We ran LAK on a neutral H interstitial in TlInTe5 (space group I-4) (28-atom cell, from the pure elements) (remark: doubtful: it includes the strain energy of another functional's geometry) and found that its E$_f$ is 0.93 eV.
When the point defect N$_{i}^{0}$ in cubic AlN (aluminium nitride) (space group F$\bar{4}$3m) (supercell size: 54 atoms, chemical potential limit: Al-rich) is calculated with LDA (remark: doubtful: it includes the strain energy of another functional's geometry), the E$_f$ is 7.59 eV.
We ran rev-vdW-DF2 on a neutral Sn vacancy (site 2 of 4) in SnGe (space group P3m1) (32-atom cell, Sn-rich) and found that its E$_f$ is 1.70 eV.
When the point defect V$_{Si}^{0}$ (site 2 of 3) in triclinic ordered Sn$_{0.25}$Si$_{0.25}$Ge$_{0.5}$ (space group P1) (24-atom simulation cell, with respect to the elemental phases) is calculated with WC (remark: doubtful: it includes the strain energy of another functional's geometry), the E$_f$ is 1.00 eV.
When the point defect N$_{Ga}^{0}$ in trigonal ordered In$_{0.5}$Ga$_{0.5}$N (space group P3m1) (36-atom simulation cell, with respect to the elemental phases) is calculated with SevenNet-l3i5 (machine-learned potential), the E$_f$ is 5.68 eV.
When a neutral As-on-Pt antisite in PtAs2 (space group P-3m1) (27-atom cell, As-rich) is calculated with PET-MAD-S 1.6 (machine-learned potential) (remark: doubtful: it includes the strain energy of another functional's geometry), the E$_f$ is 0.51 eV.
When the point defect V$_{S}^{0}$ (site 2 of 4) in trigonal ordered Hf$_{0.75}$Zr$_{0.25}$S$_2$ (space group P$\bar{3}$m1) (36-atom simulation cell, with respect to the elemental phases) is calculated with PET-OMat-S (machine-learned potential) (remark: doubtful: it includes the strain energy of another functional's geometry), the E$_f$ is 2.75 eV.
We ran PET-OMat-S (machine-learned potential) on the point defect Ti$_{Hf}^{0}$ in tetragonal Hf$_2$ZrTiO$_8$ (space group P$\bar{4}$2m) (24-atom simulation cell, with respect to the elemental phases) and found that its E$_f$ is 2.13 eV.